Calculated properties

r²SCAN gives GaAl2P2Sb [Imm2] a directionally averaged hole effective mass (harmonic mean) of 0.257 m₀.
PBEsol+U gives FePI [Pmn2_1] a directionally averaged hole effective mass (harmonic mean) of 0.458 m₀, a G_Hill of 72.94 GPa, a modulus of elasticity (Hill average) of 173.9 GPa, a ν_VRH of 0.192 and a longitudinal sound speed in the polycrystalline material of 5.321 km s⁻¹.
PBE gives YInSi2O7 [C2] a directionally averaged hole effective mass (harmonic mean) of 2.529 m₀.
PBE predicts that Pb2BiTaO6 [Pmm2] (remark: doubtful) has a directionally averaged hole effective mass (harmonic mean) of 1.257 m₀.
r²SCAN predicts that Cs3RbPt2Cl12 [P-4m2] (+6.75% shear strain between [001] and [100]) (remark: doubtful) has a directionally averaged hole effective mass (harmonic mean) of 3.386 m₀.
PBEsol predicts that Hg2Zn3S4Se [R3m] has a directionally averaged hole effective mass (harmonic mean) of 0.173 m₀.
r²SCAN gives CsTlF3 [Fm-3m] a directionally averaged hole effective mass (harmonic mean) of 0.966 m₀.
revPBE predicts that zinc selenide [P3m1] (cell parameters taken from ZnS) has a directionally averaged hole effective mass (harmonic mean) of 0.282 m₀. Experiment gives unstrained ZnSe (zincblende, F-43m) a hole mass of 0.6 m_e (300 K).
PBEsol predicts that ScInN2 [P4/mmm] has a directionally averaged hole effective mass (harmonic mean) of 0.508 m₀, a G_Hill of 121.1 GPa, a modulus of elasticity (Hill average) of 300.8 GPa, an elastic constant C11 of 383.2 GPa and an elastic constant C12 of 82.30 GPa.
PBEsol gives ScZnAlO4 [R3m] (-1% (0001) biaxial strain) (remark: doubtful) a directionally averaged hole effective mass (harmonic mean) of 1.786 m₀.
PBEsol predicts that HfTi3O8 [C2/m] (+2% biaxial strain in the (100) plane) has a directionally averaged hole effective mass (harmonic mean) of 2.596 m₀, a total energy per atom referenced to zero strain of 8.484 meV atom⁻¹ and an average in-plane normal stress (+ tensile, − compressive) of 6.533 GPa.
PBE predicts that SnHf3O8 [Cmmm] has a directionally averaged hole effective mass (harmonic mean) of 1.880 m₀.
PBE predicts that ScGaO3 [R32] (remark: doubtful) has a directionally averaged hole effective mass (harmonic mean) of 1.394 m₀.
PBE predicts that CsInCl4 [P4_2/nmc] (at p = 8 GPa) (remark: doubtful) has a directionally averaged hole effective mass (harmonic mean) of 1.062 m₀.
PBEsol gives 2H-InCuO2 [P6_3/mmc] (at p = 3 GPa) (remark: doubtful) a directionally averaged hole effective mass (harmonic mean) of 2.801 m₀.
PBEsol gives LiH2OCl [Cmcm] (on the lattice of LiH2OBr) (remark: doubtful) a directionally averaged hole effective mass (harmonic mean) of 1.832 m₀.
r²SCAN predicts that CsFeMo2O8 [P-3m1] (remark: doubtful) has a directionally averaged hole effective mass (harmonic mean) of 2.515 m₀.
LDA gives Al3GaO6 [Cm] a directionally averaged hole effective mass (harmonic mean) of 3.726 m₀.
PBE predicts that Sr3Zr2SnO9 [P4/mmm] has a directionally averaged hole effective mass (harmonic mean) of 1.372 m₀, a G_Hill of 88.66 GPa, a modulus of elasticity (Hill average) of 222.0 GPa, an elastic constant C11 of 298.2 GPa and an elastic constant C12 of 72.99 GPa.
rev-vdW-DF2 predicts that molybdomenite (lead selenite) has a directionally averaged hole effective mass (harmonic mean) of 2.034 m₀.
r²SCAN predicts that Ga3SbN4 [Cm] (on the lattice of Ga3AlN4) has a directionally averaged hole effective mass (harmonic mean) of 0.982 m₀.
PBEsol predicts that KAs4O6I [P6/mmm] (+0.5% (0001) biaxial strain) has a directionally averaged hole effective mass (harmonic mean) of 0.843 m₀, a total energy per atom referenced to zero strain of 0.468 meV atom⁻¹ and an average in-plane normal stress (+ tensile, − compressive) of 0.936 GPa.
TASK predicts that rock-salt AgCl [Fm-3m] (+1% biaxial strain in the (001) plane, other dimensions held) has a directionally averaged hole effective mass (harmonic mean) of 0.659 m₀.
LDA gives InGaO3 [R-3] ([1-100], [11-20] shear strain component = +3.38%) (remark: doubtful) a directionally averaged hole effective mass (harmonic mean) of 1.490 m₀.
PBE gives BiF3 [Pm-3m] a directionally averaged hole effective mass (harmonic mean) of 0.285 m₀, a G_Hill of 22.50 GPa, a modulus of elasticity (Hill average) of 60.35 GPa, an elastic constant C11 of 164.6 GPa and an elastic constant C12 of 12.56 GPa.
SCAN predicts that Mg2HfZrO6 [Fm-3m] (remark: doubtful) has a directionally averaged hole effective mass (harmonic mean) of 1.556 m₀.
SCAN predicts that PbSnHfTiO6 [F-43m] has a directionally averaged hole effective mass (harmonic mean) of 0.429 m₀.
MS2 predicts that BaPbHf2O6 [P4/mmm] (remark: doubtful) has a directionally averaged hole effective mass (harmonic mean) of 1.465 m₀.
rev-vdW-DF2 predicts that W2SSeTe2 [P3m1] has a directionally averaged hole effective mass (harmonic mean) of 0.868 m₀.
PBE predicts that SrCaTi2O6 [Fm-3m] (remark: doubtful) has a directionally averaged hole effective mass (harmonic mean) of 1.178 m₀.
PBE gives strontium titanate [P6_3/mmc] (ε_biax = +3.6% in the (0001) plane, all other strains zero) a directionally averaged hole effective mass (harmonic mean) of 1.548 m₀.
PBE predicts that CdHgZnS3 [P3m1] has a directionally averaged hole effective mass (harmonic mean) of 0.180 m₀, a G_Hill of 19.67 GPa, a modulus of elasticity (Hill average) of 52.80 GPa, an elastic constant C11 of 83.55 GPa and an elastic constant C12 of 40.41 GPa.